First-principles data

bilayer of GaSe-type Ga2SSe (Se-Ga-Ga-S from the bottom) on SnS2 in AbC AccA stacking, bottom-up stacking notation, uppercase anions, strained into a commensurate 1×1 cell / optB86b-vdW (remark: not checked against measurements) / electrostatic potential of the top vacuum region relative to the bottom one -123.1 mV / rigid-layer shear (C) mode frequency 17.3 cm-1 / interlayer breathing frequency ωLB in the rigid-layer model 30.2 cm-1